Compound  Symmetry  Case  Theory  Density of states within about 0.2 eV of the Fermi level [states/eV per atom]
V4Mo3(0001) surface  R-3m, rhombohedral  18.6 Å slab  rMS-RPBEl  0.896